First-principles data

## N replacing O near the interface of an amorphous Al2O3 layer on amorphous In3GaZn2O8, 6.9 Å deep in a-In3GaZn2O8, measured from interface 1
HSE06 hybrid DFT results
remark: one site in one model; a metastable level; this method missed its lab check
0/-1 CTL referenced to the VBM of amorphous In3GaZn2O8: 1.02 eV

## Ga replacing Hf near the interface of an amorphous HfO2 layer on amorphous In3GaZn2O8, 5.8 Å from interface 1 in a-HfO2, coordinated by 6 O
r2SCAN meta-GGA results
remark: one site in one model; a metastable level in HSE06; involves a charge at which the stack's own anions bond to each other; the same calculation in HSE06 missed its lab check
+1/0 CTL referenced to the VBM of amorphous In3GaZn2O8: 0.30 eV